Calculated properties

Sn2Mn (I4/mcm, no. 140), (1 0 1) face, film 10.3 angstroms in thickness by DFT-LDA → total magnetic moment per atom 0.7 μB per atom
HfTaNbC3 (Imm2), (010) surface, 9.0 Å film by r2SCAN+D3(BJ) → density of states within about 0.2 eV of the Fermi energy 0.216 states/eV per atom
Al2InN3 (P3m1, no. 156), (11-20) face, film 4.9 angstroms in thickness by GGA-PBE → average distance from each atom to its closest neighbor 1.882 Å, distance between the top and bottom atomic planes of the slab 3.723 Å, shortest interatomic distance d_min 1.797 Å
PtAs2, (001) film, about 11 Å thick, with Sb for the outermost As by DFT-LDA → workfunction 4.4 eV
SnAg2BaSe4 (I222, no. 23), (0 0 1) face, film 4.3 angstroms in thickness by GGA-PBE → ionization potential 5.6 eV
HfO2 (P4_2/nmc, no. 137), neutral v(O), O-rich case, periodic cell with 48 atoms by r2SCAN+D3(BJ)-ATM (remark: doubtful: it includes the strain energy of another functional's geometry) → energy of formation 6.5 eV
CoIr (R-3m, no. 166), (11-20) face, film 5.3 angstroms in thickness by GGA-PBE (remark: not the ground state) → density of states within about 0.2 eV of the Fermi energy 1.554 states/eV per atom, spin polarization around the Fermi energy -16.25 %, largest atomic spin magnetic moment 1.817 Bohr magnetons
BiSeBr (Pnma, no. 62) by GGA-PBEsol → me* 0.28 m_0
α-WSi2, neutral H(i), supercell size: 27 atoms by GGA-PBEsol → density of states within about 0.4 eV of the Fermi energy 0.150 states/eV per atom
ZrO2 (P4_2/nmc, no. 137), (1 0 0) face, film 5.4 angstroms in thickness by GGA-PBEsol (remark: doubtful: it includes the strain energy of another functional's geometry) → γ_surf 1.8 J/m^2 [observed: ZrO2 (tetragonal, P42/nmc): mean surface energy = 0.9 J/m² (nanostructure, surface enthalpy, nanocrystalline samples, area from XRD crystallite size, oxide melt solution calorimetry)]
Al2Ba3Si2 (Immm, no. 71), (1 0 0) face, film 8.5 angstroms in thickness by MACE-MPA-0 (machine-learned potential) → γ_surf 0.6 J/m^2
In2AlSc4YN8 (Pm, no. 6) by GGA-PBE → V/N 12 Å³/atom
ordered Al0.25Ga0.75P (P-43m, no. 215), Hg(Ga), 8.33% Hg-doped by GGA-PBE → lattice parameter along the a axis 5.528 Å, average distance from the dopant site to its 4 nearest neighbors 2.526 Å, atomic volume change ΔΩ/Ω0 1.253 %
CdTe, (110) slab, ≈14 Å thick, Te → Se substitution at the outermost Te sites by MS2 → ionization potential 5.5 eV
zinc-blende AlP (F-43m), (110) surface, 17.5 Å film by WC (remark: doubtful: it includes the strain energy of another functional's geometry) → γ_surf 1.0 J/m^2
Cd2SiO4 (Pbam, no. 55) by GGA-PBEsol → calculated energy gap 1.0 eV